Computed values

Formula & System & Functional & Remark & O K-edge absorption cross section at the 1st of 3 peaks [Mb] & Maximum cross-section σ$_{max}$ of O K-edge absorption peak 2 of 3 [Mb] & σ$_{peak}$ (O K-edge XAS, peak 3 of 3) [Mb] \\
\hline
low-density a-InGaZnO$_{4}$ model with ρ = 5.24 g·cm⁻³ & O atom (neighbours Ga at 1.87 Å (which has 5 O), Zn at 1.96 Å (4 O), In at 2.10 Å (5 O)), defect-free, quenched sample 4, 1 eV broadening, energy scale calibrated to ZnO's measured peak & r2SCAN with a full core hole & not checked against measurements; a learned potential made the glass & 1.12 & 0.76 & 0.45 \\